Simulation summary

We ran r²SCAN+rVV10 on ordered ZnSnAs1.5P0.5 in P222_1 and found that its computed smallest valence-to-conduction band separation at the same k-point is 0.59 eV.
We ran HSE06 on Cd3IrO6 in R-3 and found that its computed smallest valence-to-conduction band separation at the same k-point is 1.65 eV.